{"formula": "fluorine-functionalized amorphous SiO2 at a coverage of 4.1 F/nm²", "case": "reaction Ru(tmm)(CO)3 → Ru(tmm)(CO)2* + CO (Ru(tmm)(CO)3 = tricarbonyl(trimethylenemethane)ruthenium), 1.45 nm² periodic slab model", "xc": "HSE06-D3(BJ)//r2SCAN+rVV10", "remark": "r2SCAN+rVV10 missed its lab check on barriers; a lower path may exist; one patch of a glass that a learned potential made; the slab has a lower form", "ETS − EIS, with the adsorbed state as initial state (IS) [eV]": 2.16, "TS energy relative to separated reactants [eV]": 1.38}
{"formula": "EtOH adsorbed on bare AlN(10-10)", "case": "molecular adsorbate, areal density 1.08 nm⁻²", "xc": "r2SCAN+rVV10", "remark": "not checked against measurements; at best metastable, as a reacted form is lower in r2SCAN+rVV10", "adsorption energy (negative if bound) [eV]": -1.75}
{"formula": "COH(a) → CO(a) + H(a) on the Si-terminated (110) face of Mo3Si", "xc": "optB88-vdW//rev-vdW-DF2", "remark": "not checked against measurements", "reaction energy relative to isolated adsorbed species, without coadsorbate interactions [eV]": -1.09}
{"formula": "CsCl-type NiAl", "case": "rhenium-on-nickel substitution (Re(Ni))", "xc": "r2SCAN", "remark": "not checked against measurements", "one third of the trace of the isotropic elastic dipole tensor, Tr(P)/3 (positive if the defect expands the lattice) [eV]": 6.8}
{"formula": "reactant complex (RC) of the oxidative addition RhCl(CO)2(g) + NH3(g) → RhH(NH2)Cl(CO)2(g)", "case": "in the singlet electronic state", "xc": "PW6B95-D3(BJ)//ωB97X-D3(BJ)", "remark": "not checked against measurements", "relative enthalpy at 298 K (vs. separated reactants) [kJ/mol]": -146.7}
{"formula": "one Ag atom replacing one Si atom 1.5 Å under the Si-terminated (011) face of IrSi", "case": "unit cell with b < a < c", "xc": "rev-vdW-DF2", "remark": "this method missed its lab check on pure metals; metastable, as the impurity lies lower away from the site", "E_f(Ag_Si) with respect to solid Ag and Si [eV]": 3.35}
{"formula": "clean Ru(0001)", "case": "reaction C2H3O2* + NH3 → AcOH + NH2* at a full inhibitor layer of acetic acid (bound by AcOH → C2H3O2* + ½ H2; 7.6 per nm²), 1.57 nm² supercell, gas pressure 10 Pa", "xc": "transition-state theory on rev-vdW-DF2//r2SCAN+rVV10", "remark": "r2SCAN+rVV10 missed its lab check on layers' densities and losses", "log10(k_rev/s⁻¹) at 250 °C": 12.7, "log10 of the reactive sticking coefficient at 250 °C": -13.5}
{"formula": "a-InGaZnO4 cooled at a rate of 270 × 10¹² K/s", "case": "In atom (with a share of the trapped electrons; neighbours O at 2.13 and 2.27 Å; H at 2.34 Å; nearest metal Zn at 2.58 Å; 2.34 Å from the defect) at an O vacancy holding one H (charge -1; as H on metal; the missing O was bonded to 2 In and 2 Zn; nearest metals Zn at 1.7 Å, Zn at 1.9 Å, In at 2.7 Å, In at 2.7 Å and Ga at 3.2 Å)", "xc": "HSE06 on r2SCAN geometries", "remark": "such values missed their lab check, which had only other elements; a learned potential made the glass; metals trap two of the electrons, and in HSE06 such forms are almost never as stable as charge +1; includes a lasting rearrangement of the glass", "¹¹⁵In nuclear quadrupole coupling constant (C_Q) [MHz]": -585, "ηQ": 0.39}
{"formula": "gas-phase dissociation RuCp(CO) → RuCp + CO", "xc": "ωB97M-V//ωB97X-D3(BJ)", "remark": "not checked against measurements", "0 K bond dissociation energy [eV]": 2.14}
{"formula": "GaP", "sg": "No. 216", "case": "coherent twin boundary with (111) as the twin plane, rotational twin", "xc": "HSE06 on r2SCAN geometries", "remark": "not checked against measurements", "planar fault energy [mJ/m²]": 17.5}
{"formula": "AlH2(CH3)/γ-TiAl(110) (Al-terminated)", "xc": "RPBE//rev-vdW-DF2", "remark": "the same calculation in rev-vdW-DF2 missed its lab check on binding energies", "harmonic free energy of adsorption at 10 Pa and 200 °C [eV]": -0.21, "harmonic free energy of adsorption at 10 Pa and 300 °C [eV]": 0.05, "harmonic free energy of adsorption at 10 Pa and 400 °C [eV]": 0.31}
{"formula": "bare WC(0001), ending in W", "case": "reaction MoCl5 → MoCl4* + Cl* at a full inhibitor layer of aniline (bound by aniline → C6H6N* + ½ H2; 3.4 per nm²), less one molecule per cell,, 0.88 nm² periodic slab model", "xc": "r2SCAN+rVV10", "remark": "not checked against measurements", "reaction energy with the products still adsorbed, referenced to the separated reactants [eV]": -3.82}
{"formula": "Si(100)-(2×1) with H-Si-Si-H surface dimers", "case": "reaction Si-H* + Sn(NMe2)4 → Si-Sn(NMe2)3* + HNMe2 (ligand exchange on a hydrogen-ended surface), 1.18 nm² simulation cell", "xc": "r2SCAN+rVV10", "ZPE shift of the forward reaction barrier, from the adsorbed state [eV]": -0.04, "ΔZPE of the transition state relative to the separated reactants [eV]": -0.02, "zero-point vibrational energy (ZPVE) correction to the adsorption energy of the reactant before it reacts [eV]": 0.02, "zero-point energy correction to the reaction energy from the separated reactants to the separated products [eV]": 0.09}
{"formula": "the Σ25 (430)[001] symmetric tilt grain boundary in bcc W", "xc": "r2SCAN", "shortest tungsten-tungsten distance [Å]": 2.48}
{"formula": "HfO2/SiO2 on strained Si0.75Ge0.25(001) with the in-plane lattice constant of Si", "case": "interstitial H (charge -1; 7.5 Å into the Si0.75Ge0.25 from the Si0.75Ge0.25/SiO2 interface at the channel's lower face; nearest its centre are H at 0.0 Å, Si at 1.6 Å and Ge at 2.4 Å) in a stack", "xc": "PBEsol on HSE06 geometries", "remark": "atoms' shifts narrowly missed their lab check; one small model of the interface; the alloy is an ordered stand-in", "initial-state ΔBE(Si 2p) due to the defect (avg. of 2 atoms, 2.9 Å from defect center) [eV]": -0.20, "change in initial-state Ge 2p binding energy caused by the defect at one atom 2.9 Å from its centre [eV]": -0.20, "change in initial-state Ge 2p binding energy caused by the defect at one atom 4.2 Å from its centre [eV]": -0.55, "change in initial-state Si 2p binding energy caused by the defect at one atom 4.3 Å from its centre [eV]": -0.17, "initial-state ΔBE(Si 2p) due to the defect (avg. of 2 atoms, 4.4 Å from defect center) [eV]": -0.20, "change in Si 2p binding energy on introducing the defect (initial-state model, single atom, lower in value of 2 kinds of site 4.5 Å from the defect centre) [eV]": -0.21}
{"formula": "diamond (C)", "case": "osmium on a lattice site (Os(C)), lowest-energy structure taken separately for each charge", "xc": "HSE06", "lowest principal elastic dipole moment at charge -1 and EF = Ev (positive sign: defect expands the lattice) [eV]": 39.8, "intermediate principal value of the elastic dipole tensor (positive = expansive) for charge state -1, Fermi level at the VBM [eV]": 39.8, "elastic dipole tensor, max. principal value (q = -1, EF at VBM, > 0 for expansion) [eV]": 45.8}
{"formula": "3-layer stack of H-MoTe2 in AbA CaC AcA stacking", "case": "site letters run upward through the stack, cations lowercase and anions uppercase", "xc": "rev-vdW-DF2", "remark": "not checked against measurements", "valence band edge referenced to the upper vacuum level [eV]": -4.994, "conduction-band minimum (CBM) measured from the upper-surface vacuum level [eV]": -4.124}
{"formula": "Cu", "sg": "No. 225", "case": "vacancy-trapped chlorine, Cl at a site neighboring 12 Cu", "xc": "RPBE on rescaled r2SCAN geometries", "remark": "not checked against measurements; the small cell strains the interstitial, raising its energy", "ZPE-uncorrected E_bind(Cl_i–vacancy) with attraction taken as positive [eV]": 3.11, "trapping energy of interstitial chlorine at the vacancy (positive if trapping is favourable, including r2SCAN zero-point energy) [eV]": 3.15}
{"formula": "gaseous SOCl⁺", "case": "singlet, cation of: chlorooxosulfur", "xc": "ωB97X-D3(BJ)", "harmonic frequency 1 of 3 (lowest to highest) [1/cm]": 380, "harmonic frequency 2 of 3 (lowest to highest) [1/cm]": 652, "harmonic frequency 3 of 3 (lowest to highest) [1/cm]": 1402}
{"formula": "aqueous-phase reaction of [Au(H2O)2]⁺ with C6H4N3⁻ giving [Au(C6H4N3)(H2O)] + H2O", "case": "ligand, in any protonation state: benzotriazole", "xc": "PBE0-D3(BJ)/SMD//B3LYP-D4 with no outer waters", "remark": "the same calculation in ωB97M-V/SMD missed its lab check; the method's mean absolute error on like measurements is 8.8 log units", "binding constant expressed as log10 K at 25 °C": 20.2}
{"formula": "the gas-phase addition MoO2Cl2 + HCl → MoO(OH)Cl3", "xc": "ωB97X-D3(BJ)", "ΔS_rxn at 298 K and 1 bar [J/(mol K)]": -133.1, "change in zero-point energy on reaction [kJ/mol]": 12.0}
{"formula": "vacuum-separated Hf0.5Zr0.5O2 (101) slab containing 8 cation planes and constructed from the non-centrosymmetric orthorhombic structure (space group Pca2_1)", "case": "polarization along the c axis, alternating Hf/Zr layers, NH2⁻ added to the positive side and H⁺ to the negative side, 1 of each per 37 Å² surface cell", "xc": "LDA on r2SCAN+rVV10 geometries", "remark": "not checked against measurements; sensitive to the arrangement of H", "difference in vacuum energy level, positively poled face minus negatively poled face [eV]": 0.31}
{"formula": "amorphous In-Zn oxide (In:Zn = 1:3)", "case": "O atom (bonded to 2 In and 2 Zn; 2.72 Å from the defect) at interstitial H (charge -1; as H on metal; nearest metals Zn at 1.7 Å, Zn at 1.7 Å, In at 2.6 Å, Zn at 2.8 Å and Zn at 3.0 Å)", "xc": "r2SCAN", "remark": "not checked against measurements; a learned potential made the glass; usually not the lowest form at this charge; includes a lasting rearrangement of the glass; without the cell's charged background, about 0.2 eV higher per unit of positive charge; with the core hole its sign may differ", "initial-state oxygen 1s core-electron binding energy minus its mean value in the film without defects [eV]": -0.06, "O 1s binding energy shift in the initial-state approximation, relative to the same atom without the defect [eV]": -0.09}
{"formula": "gaseous GaCl2(OH)⁺", "case": "doublet, cation of: dichloro(hydroxo)gallium", "xc": "ωB97X-D3(BJ)", "minimum Ga–Cl distance between central atom and ligand [Å]": 2.037, "longest Ga(center)–Cl(ligand) distance [Å]": 2.119, "distance between the gallium and oxygen atoms [Å]": 1.878, "Cl-Ga-Cl bond angle [deg]": 148, "smallest chlorine–gallium–oxygen angle [deg]": 78, "maximum Cl–Ga–O valence angle [deg]": 133}